Calculations on the (0001) surface of Tl2Te (P63/mmc) with DFT-r2SCAN yield a surface energy of 0.10 J/m².
With DFT-r2SCAN, we obtain for the (0 0 1) facet of Cu<sub>2</sub>ZnGeO<sub>4</sub> (I-42d, no. 122) a surface energy of 1.01 J/m².
Calculations on the (1 1 0) facet of Cu3Au-type Pt<sub>3</sub>Cd with DFT-r2SCAN yield a surface energy of 1.50 J/m².
Calculations on the (1 1 2) facet of BaLa<sub>2</sub>CdSe<sub>5</sub> (I4/mcm, no. 140) with r2SCAN+rVV10 (remark: perhaps lowered by a distortion) yield a surface energy of 0.80 J/m².